When TaTe₅ in Cmcm, No. 63 is calculated with r2SCAN+rVV10, the mean interband ε2 from 800 to 2500 nm is 24. When Ca₂CuAl₄Ge₂ in I4/mmm, No. 139 is calculated with DFT-r2SCAN, the interband ε2 (3 eV) is 25 and the interband ε2 (5 eV) is 7.8. When Sc₂InSn₃ in I4₁/amd, No. 141 is calculated with DFT-r2SCAN (remark: metallic, and in good metals electrons carry most of the heat), the bulk over shear modulus is 1.66, the longitudinal sound speed is 4.35 km/s, the transverse sound speed is 2.51 km/s, the mean sound speed is 2.79 km/s, the Debye temperature is 291 K and the minimum lattice thermal conductivity is 0.64 W/(m K). When Ag₃HfBr₂F₆ in C2/m, No. 12 is calculated with DFT-r2SCAN, the electrons per atom (filled shells, Ag 4d) is 9.8, the band centre from the Fermi level (filled shells, Ag 4d) is -2.18 eV, the electrons per atom (filled shells, Hf 5d) is 1.4, the band centre from the Fermi level (filled shells, Hf 5d) is -4.85 eV, the electrons per atom (filled shells, Br 4p) is 5.4 and the band centre from the Fermi level (filled shells, Br 4p) is -2.37 eV. When LiThNSe in R-3m is calculated with DFT-r2SCAN, the volume is 19.1 Å³ per atom. When SrMo₃(BO₃)₄ in P1, No. 1 is calculated with r2SCAN+U shifted to the HSE06 gap, the calculated onset above band gap is 0.13 eV, the onset of direct absorption at 10 per μm is 4.48 eV, the direct absorption at 589 nm is 0.67 per μm and the efficiency of an ideal solar cell 0.5 μm thick by direct absorption is 15.0 %. We ran DFT-HSE06 on Mg₂ZnAs₂ in P3m1, No. 156 and found that its calculated least direct gap is 1.42 eV and its calculated band gap with spin-orbit coupling is 1.07 eV. When V₂Cu in P2₁/m, No. 11 is calculated with DFT-r2SCAN, the electrons per atom (filled shells, V 3d) is 4.0, the band centre from the Fermi level (filled shells, V 3d) is -1.60 eV, the electrons per atom (filled shells, Cu 3d) is 9.7 and the band centre from the Fermi level (filled shells, Cu 3d) is -3.52 eV. We ran r2SCAN+U on Na₂CrF₅ in C2/c, No. 15 and found that its volume is 13.0 Å³ per atom. We ran DFT-HSE06 on FeOF₃ in P-1, No. 2 and found that its calculated least direct gap is 2.91 eV. When SrEu2Al2Ge4 in C2/m is calculated with DFT-r2SCAN, the electrons per atom (filled shells, Ge 4s) is 1.3, the band centre from the Fermi level (filled shells, Ge 4s) is -8.67 eV, the electrons per atom (filled shells, Ge 4p) is 3.1 and the band centre from the Fermi level (filled shells, Ge 4p) is -2.70 eV. We ran DFT-r2SCAN on Ru₂InSn in P4/mmm, No. 123 and found that its interband ε2 (0.5 eV) is 15, its interband ε2 (0.75 eV) is 5.5, its interband ε2 (1 eV) is 3.8, its interband ε2 (1.25 eV) is 4.9, its interband ε2 (1.5 eV) is 8.0 and its interband ε2 (2 eV) is 20. When SrZnZr₂N₄ in Cmcm, No. 63 is calculated with DFT-HSE06, the calculated band gap is 1.43 eV. When Hf3RhPd2Ga3 in P-6 is calculated with DFT-r2SCAN, the field gradient Vzz (Hf) is 9.54 ×10²¹ V/m², the field gradient's asymmetry (Hf) is 0.18, the quadrupole coupling size (Hf) is 778 MHz, the highest NQR line (Hf) is 166 MHz, the field gradient Vzz (Rh) is 14.8 ×10²¹ V/m² and the field gradient's asymmetry (Rh) is 0.00. When CuNiI₄ in C2, No. 5 is calculated with r2SCAN+U+rVV10, the energy above hull is 112 meV/atom, the density is 5.10 g/cm³ and the formation energy with spin-orbit coupling is -0.107 eV/atom. When α-lithium aluminate in R-3m, No. 166 is calculated with DFT-HSE06, the calculated least direct gap is 8.53 eV and the calculated band gap with spin-orbit coupling is 8.42 eV. When Ta2OTe4Br10 in P-1 is calculated with r2SCAN+rVV10, the bulk over shear modulus is 2.37, the longitudinal sound speed is 2.27 km/s, the transverse sound speed is 1.18 km/s, the mean sound speed is 1.32 km/s, the Debye temperature is 125 K and the minimum lattice thermal conductivity is 0.26 W/(m K). When YHBrCl in R3m, No. 160 is calculated with r2SCAN+rVV10, the nearest neighbours (Y–H) is 2.18 Å, the nearest neighbours (Y–Cl) is 2.78 Å and the nearest neighbours (H–Br) is 2.90 Å. We ran DFT-r2SCAN on CeCuNTe in P4/nmm, No. 129 and found that its electron effective mass is 8.30 electron masses. We ran DFT-r2SCAN on Rb(H₂SO₄)(HSO₄) in P2₁/c, No. 14 and found that its distance to the next valence band is 0.00 eV. When ZnAlB in P3m1 is calculated with DFT-r2SCAN, the interband ε2 (3 eV) is 15 and the interband ε2 (5 eV) is 2.9. We ran r2SCAN+U on CuTa₂(P₂O₇)₃ in P2₁/c, No. 14 and found that its quadrupole coupling size (Ta) is 316 MHz and its highest NQR line (Ta) is 66.8 MHz. When K4Au2BiSb in Amm2 is calculated with r2SCAN+rVV10, the electrons per atom (filled shells, Bi 6p) is 4.3, the band centre from the valence band top (filled shells, Bi 6p) is -1.30 eV, the electrons per atom (filled shells, Sb 5s) is 1.7, the band centre from the valence band top (filled shells, Sb 5s) is -8.54 eV, the electrons per atom (filled shells, Sb 5p) is 4.4 and the band centre from the valence band top (filled shells, Sb 5p) is -1.44 eV. We ran DFT-r2SCAN on Sc₅ZrIr₄ in P4/mmm, No. 123 and found that its bulk modulus is 130 GPa. When Fe3Co2Ni3 in Immm is calculated with DFT-r2SCAN, the site moments (Co) is 1.95 μB. We ran DFT-r2SCAN on Rb₄KCd₃F₁₂ in Im-3m, No. 229 and found that its electrons per atom (filled shells, Rb 4p) is 6.0, its band centre from the Fermi level (filled shells, Rb 4p) is -8.10 eV, its electrons per atom (filled shells, K 3p) is 5.9, its band centre from the Fermi level (filled shells, K 3p) is -9.61 eV, its electrons per atom (filled shells, Cd 4d) is 9.8 and its band centre from the Fermi level (filled shells, Cd 4d) is -5.41 eV. We ran r2SCAN+rVV10 on NaAg₂Cl₅ in Cmcm, No. 63 and found that its distance to the next valence band of its spin is 0.09 eV. When Fe(C₄H₄N₈)(SCN)₂·2H₂O in P-1, No. 2 is calculated with r2SCAN+rVV10, the hole mass (at 11° from [11−1]) is 2.4 m_e, the hole mass (at 5° from [111]) is 13 m_e and the hole mass (at 14° from [1−10]) is 42 m_e. We ran DFT-r2SCAN on Ba₂Ca₆Pt in Fm-3m, No. 225 and found that its plasma frequency is 2.36 eV, its rms Fermi velocity is 3.69 ×10⁵ m/s, its resistivity times mean free path is 33.9 ×10⁻¹⁶ Ω m² and its spin polarisation of current is -9 %. We ran DFT-r2SCAN on La2Ni2Zn in Cmmm and found that its permittivity at 633 nm (ε1) is -8.0 and its permittivity at 633 nm (ε2) is 22. We ran r2SCAN+rVV10 on CsPrZnTe₃ in Cmcm, No. 63 and found that its band centre from the valence band top (filled shells, Te 5s) is -10.40 eV, its electrons per atom (filled shells, Te 5p) is 4.8 and its band centre from the valence band top (filled shells, Te 5p) is -1.71 eV. When In₂TeSe in P-6m2, No. 187 is calculated with r2SCAN+rVV10, the bulk modulus is 25 GPa.